[r2SCAN meta-GGA] MnSn4 (Im-3m, #229): calculated density = 6.79 g/cm³, signed distance to the hull of all other phases (positive above) = 106 meV/atom, cohesive energy (E_coh) = 3.17 eV/atom, density of states at the Fermi level = 0.41 per eV per atom
[r2SCAN+D4] LaN (lanthanum mononitride) (R3m, #160): calculated density = 6.83 g/cm³, signed distance to the hull of all other phases (positive above) = -205 meV/atom [measured: LaN (Fm-3m): density = 6.813 g/cm³ (X-ray)]
[r2SCAN+rVV10] As2TeS2 (C2, #5): calculated density = 4.29 g/cm³, signed distance to the hull of all other phases (positive above) = 22 meV/atom, cohesive energy (E_coh) = 3.06 eV/atom
[r2SCAN meta-GGA] BN (boron nitride) (Amm2, #38): calculated density = 2.59 g/cm³, cohesive energy (E_coh) = 6.71 eV/atom [measured: BN (phase not stated): density = 2.25 g/cm³ (ceramic, 0 to 5% porosity), cohesive energy = 314.6 kcal/mol]